First-principles data

Formula; System; Theory; qB(reacting Ru, TS) from Bader charge analysis [e]; qB(reacting C, TS) from Bader charge analysis [e]; qB(reacting H, TS) from Bader charge analysis [e]
bare Ru(0001) surface; "reaction HfCp(NMe2)3 → C11H22HfN3* + H* (by C-H scission; HfCp(NMe2)3 = (cyclopentadienyl)tris(dimethylamido)hafnium) at a full inhibitor layer of 1,2,4-triazole (bound by triazole → C2H3N3*; 3.8 per nm²), less one molecule per cell,, 1.57 nm² cell"; r2SCAN+rVV10; 0.09; 0.25; -0.09